1. NiCuAl2 (space group Fm-3m), (110) facet, film 10.3 angstroms in thickness: vdW-DF2 electronic density of states near the Fermi level (within about 0.2 eV) 0.355 states/eV per atom
2. Au2Zn2Al, (010)-oriented film, approximately 14 Å thick, indexed in the ordered unit cell, with Pd on the outermost Au sites: WC (remark: doubtful: the cells may differ in a second way, such as a distortion that only some of them made, so their differences needn't come from the stated change) electronic density of states near the Fermi level (within about 0.2 eV) 0.303 states/eV per atom